At the PBEsol level, the (11-20) surface plane of rhombohedral MgLa2HfO6 (R-3) (11.4 Å film) (remark: doubtful: the reference from which the result counts may be unsound) shows a surface energy of 1.11 J/m². At the r²SCAN level, the (0 1 0) surface plane of monoclinic Mg2Pd3Zn4 (C2/m) (3.9 Å film) shows a surface energy of 1.12 J/m². At the PBEsol level, the (1 0 0) surface plane of tetragonal Ag2HgGeTe4 (I-42m) (15.8 Å film) shows a surface energy of 0.39 J/m². According to HISS, the (1 0 0) surface plane of tetragonal MnCo5Ga2 (I4/mmm) (6.0 Å film) (remark: doubtful: it includes the strain energy of another functional's geometry) has a surface energy of 1.19 J/m².